step Al(Me-amd)(C2H5)_ad → Al(Me-amd)_ad + C2H5_ad on the Al/Ru-terminated RuAl(110) slab, Me-amd: N,N'-dimethylacetamidinate by r2SCAN+rVV10//rev-vdW-DF2 (remark: the same calculation in rev-vdW-DF2 missed its lab check; the slab's lower magnetic state isn't used) => energy barrier for the surface reaction from the adsorbed initial state 0.17 eV